Relaxed structures from a DFT study of a free-standing 0.59 nm diameter [001] nanowire of ZrSi2 (Cmcm); 6 atoms per repeat

They can include metastable forms, forms that only their symmetry keeps from distorting, and reference structures, such as a clean host or a free molecule. Many lattices were held, and may come from another functional.

A wire (4 Si and 2 Zr atoms), relaxed in PBEsol:
6
Lattice="3.664 0 0 0 15 0 0 -7.5 12.9904" pbc="T F F"
Zr 2.748 3.75 5.186
Si 0.916 1.842 5.74
Si 0.916 5.658 5.74
Si 2.748 1.842 7.251
Si 2.748 5.658 7.251
Zr 0.916 3.75 7.805

A wire (4 Si and 2 Zr atoms), relaxed in r2SCAN:
6
Lattice="3.664 0 0 0 15 0 0 -7.5 12.9904" pbc="T F F"
Zr 2.748 3.75 5.178
Si 0.916 1.824 5.748
Si 0.916 5.676 5.748
Si 2.748 1.824 7.243
Si 2.748 5.676 7.243
Zr 0.916 3.75 7.813

A wire (4 Si and 2 Zr atoms, net moment 1.5 μB), relaxed in r2SCAN:
6
Lattice="3.664 0 0 0 15 0 0 -7.5 12.9904" pbc="T F F"
Zr 2.748 3.75 5.192
Si 0.916 1.783 5.755
Si 0.916 5.718 5.756
Si 2.748 1.782 7.235
Si 2.748 5.717 7.235
Zr 0.916 3.75 7.798
